Simulation summary

Q: What does the Bethe-Salpeter equation (on r²SCAN's bands) give for K2LiCoH6 (space group P-3m1)?
A: The Bethe-Salpeter binding energy E_b of the first singlet exciton is 2.323 eV, the energy of the first bright exciton relative to the lowest singlet exciton is 1732 meV, the energy of the first non-dark singlet exciton relative to the lowest singlet is 1732 meV, the total oscillator strength f_tot of the first bright exciton is 0.34 per nm³, the lowest bright exciton oscillator strength for optimally polarised light is 1.0 per nm³ and the energy of the lowest singlet exciton relative to the lowest triplet is 481.5 meV.

Q: What does the Bethe-Salpeter equation (on r²SCAN's bands) give for Sr7Y2O10 (space group R-3m, rhombohedral) (gap: G0W0)?
A: The Bethe-Salpeter binding energy E_b of the first singlet exciton is 0.581 eV.

Q: What does the Bethe-Salpeter equation (on r²SCAN's bands) give for Sc2RhTa3O6F12 (space group P-3, trigonal)?
A: The Bethe-Salpeter binding energy E_b of the first singlet exciton is 4.059 eV, the energy of the lowest singlet exciton relative to the lowest triplet is 606.0 meV and the energy of the first non-dark singlet exciton relative to the lowest singlet is 3958 meV.

Task: estimate the the Bethe-Salpeter equation (on r²SCAN's bands) result for NaNO (space group C2/m, monoclinic) (gap: G0W0).
Answer: Bethe-Salpeter binding energy E_b of the first singlet exciton 2.128 eV, energy of the first bright exciton relative to the lowest singlet exciton 700 meV, energy of the first non-dark singlet exciton relative to the lowest singlet 700 meV and energy of the lowest singlet exciton relative to the lowest triplet 1319.7 meV